Computed values

formula; case; functional; remark; energy relative to the antipolar Pbca film [meV per formula unit]
t-phase Hf0.5Zr0.5O2 (P42/nmc) with 12.5% La (cation-site basis) and 3.12% compensating O vacancies (O-site basis); in-plane lattice fixed to the polar phase's (111) plane at -2% biaxial strain, most stable orientation of this phase, one Hf14Zr14La4O62 special quasirandom structure; r²SCAN; "the same calculation in r2SCAN+rVV10 missed its lab check; the tetragonal cell is distorted, and is tetragonal only on average"; -29.6